{"compound": "TiSiO4", "space_group": "Cmmm", "system": "+1.6% biaxial strain in the (010) plane, other dimensions held", "method": "GGA-PBE", "mean NN distance [Å]": 1.865, "shortest O–neighbor distance in the first coordination shell [Å]": 1.835, "longest O–X distance (X = first-shell neighbor) [Å]": 2.024}
{"compound": "HfZrTiN3", "space_group": "P3m1", "system": "+3% biaxial strain in the (0001) plane", "method": "GGA-PBEsol", "average volume per atom [Å3/atom]": 11.2}
{"compound": "MnFe2Ni3", "space_group": "C2/m", "system": "-1.5% biaxial strain in the (100) plane", "method": "MEAM (force field)", "E(ε) − E(0) [meV atom⁻¹]": 4.113, "mean in-plane normal stress in the tension-positive convention [GPa]": -3.814}
{"compound": "ordered PbSe0.5Te0.5", "space_group": "P4/mmm", "system": "-0.75% uniaxial strain along [110]", "method": "GGA-PBE", "remark": "doubtful: the gap is so narrow that the bands may be inverted", "hole eff. mass (directional harmonic avg.) [mₑ]": 0.110}
{"compound": "ordered Si0.5Ge0.5", "space_group": "P63/mmc", "method": "GGA-PBE", "mean carrier speed at the Fermi energy [10⁵ m/s]": 11.68}
{"compound": "Y4CdAs4S", "space_group": "R3m", "system": "+2% uniaxial strain along [0001], other dimensions held", "method": "GGA-PBE", "theoretical smallest valence-to-conduction band gap at the same k-point [eV]": 1.489}
{"compound": "Co5Cu", "space_group": "P-3m1", "system": "+1.6% biaxial strain in the (0001) plane", "method": "GGA-PBE", "magnetic moment [μ_B/atom]": 1.37}
{"compound": "Ti3CN2", "space_group": "C2/m", "method": "GFN1-xTB (tight binding)", "average volume per atom [Å3/atom]": 9.4}